Calculated properties

According to LAK on r2SCAN geometries, a Ga atom (bonded to 5 O; to 4 O without the defect; 3.29 Å from the defect) at an O vacancy (charge +2; the missing O was bonded to 2 In, 1 Ga and 1 Zn; nearest metals In at 2.3 Å, Zn at 2.5 Å, In at 3.0 Å, Ga at 3.3 Å and Ga at 3.4 Å) in a-InGaZnO4 model prepared by cooling at 270 K/ps (remark: such values missed their lab check; a learned potential made the glass; includes a lasting rearrangement of the glass) has a quadrupole coupling C_Q of ⁷¹Ga of -4.3 MHz.
According to r2SCAN+rVV10, the reaction O-H* + Ru(tmm)(CO)3 → O-Ru(CO)3(tmm·H)* (Ru(tmm)(CO)3 = tricarbonyl(trimethylenemethane)ruthenium) at a full inhibitor layer of (tert-butyl)(dimethylamino)dimethylsilane (bound by SiMe2(tBu)(NMe2) + H* → SiC6H15* + C2H7N; 2.1 per nm²) on amorphous SiO2 with 4.1 OH per 100 Å² of surface (1.45 nm² cell) (remark: not checked against measurements; from a constrained structure, not a true saddle; one patch of a glass that a learned potential made; the slab has a lower form) has a transition-state energy (relative to the separated reactants) of 1.10 eV, an activation barrier (from the adsorbed state) of 1.76 eV and a shift of the transition-state energy by the inhibitor (inhibited less uninhibited surface, each at its best site) of 0.94 eV.